Hf2GeSi in Amm2, no. 38 by r2SCAN -> bulk modulus 150 GPa
Rb2U3WO12 in C2/m, no. 12 by r2SCAN+U -> field gradient Vzz (Rb) 0.61 ×10²¹ V/m², field gradient's asymmetry (Rb) 0.13, quadrupole coupling size (Rb) 1.98 MHz, highest NQR line (Rb) 0.994 MHz, field gradient Vzz (W) 3.61 ×10²¹ V/m², field gradient's asymmetry (W) 0.23
Cs2SrV2O7 in C2/c, no. 15 by r2SCAN -> mean Bader charge (Cs) 0.88 e, mean Bader charge (Sr) 1.68 e, mean Bader charge (V) 2.23 e, mean Bader charge (O) -1.13 e
RaIF in P4/nmm, no. 129 by r2SCAN+rVV10 -> calculated least direct gap with spin-orbit coupling 4.25 eV
Sr3(SeO3)2I2 in C2, no. 5 by r2SCAN -> field gradient Vzz (Se) -35.7 ×10²¹ V/m², field gradient's asymmetry (Se) 0.16, field gradient Vzz (I) 9.74 ×10²¹ V/m², field gradient's asymmetry (I) 0.61, quadrupole coupling size (I) 162 MHz, highest NQR line (I) 45.7 MHz
Ti2PdC in Cmcm, no. 63 by r2SCAN -> interband ε2 (3 eV) 16, interband ε2 (5 eV) 9.1
Cd2TeSe in R3m by r2SCAN+rVV10 -> mean Bader charge (Cd) 0.71 e, mean Bader charge (Te) -0.61 e, mean Bader charge (Se) -0.81 e
Hf3NiRu2GaAl2 in Amm2, no. 38 by r2SCAN -> quadrupole coupling size (Ru) 85.8 MHz, highest NQR line (Ru) 25.5 MHz, field gradient Vzz (Ga) 3.76 ×10²¹ V/m², field gradient's asymmetry (Ga) 0.24, quadrupole coupling size (Ga) 15.5 MHz, highest NQR line (Ga) 7.85 MHz